DFT results

formula; symmetry; functional; result
(211)-oriented tetragonal CaFe₄Pt₂ surface; P4₂/mnm, No. 136; r2SCAN; work function 3.9 eV
rhombohedral Ti₂TaGa₂C₂; R3̄m, No. 166; r2SCAN; formation energy -0.7 eV/atom
1T-VCl₂; P3̄m1, No. 164; r2SCAN+rVV10; volume 21 Å³/atom
tetragonal MgIn₅; I4/mcm, No. 140; r2SCAN+rVV10; formation energy 0.0 eV/atom